Computed values

Calculations on Au2Pt3Ba (space group P6/mmm, hexagonal) with r²SCAN yield an average Bader charge of Ba of 1.41 e, an average Bader charge of Pt of -0.32 e and an average Bader charge of Au of -0.22 e.
Calculations on B2 FeRh (space group Pm-3m) with r²SCAN yield an average Bader charge of Fe of 0.67 e and an average Bader charge of Rh of -0.67 e.